Compound & Symmetry & Functional & Result \\
\hline
BaEuZn2O2Se2 & P3m1 & DFT-r2SCAN & electronic DOS at the Fermi energy 0.21 per eV per atom \\
monoclinic Na$_{3}$La$_{2}$NpTe$_{6}$ & C2/m & r²SCAN+rVV10 & average QTAIM atomic volume of Na 10.3 Å^3; average QTAIM atomic volume of La 23.5 Å^3; average QTAIM atomic volume of Np 24.0 Å^3; average QTAIM atomic volume of Te 50.3 Å^3 \\